Formula & Case & Method & Remark & Ground-state QTAIM charge of Ru [e] & Atoms-in-molecules (AIM) charge on Ru with the core vacancy present and its charge counted [e] \\
\hline
Ru(0001) surface with a 1/4 ML p(2×2) oxygen adlayer in hcp hollow sites & surface Ru atom (bonded to 2 O and 9 Ru, and to Ti of the adsorbate; 1.3 Å below the adsorbate-free surface's top heavy atom) beside reacted TiCl4 (split into Cl3Ti (on O and Ru) and Cl (on Ru)), surface coverage 0.99 nm⁻² & r²SCAN on r²SCAN+rVV10 geometries & other products may be lower & 0.22 & -0.09 \\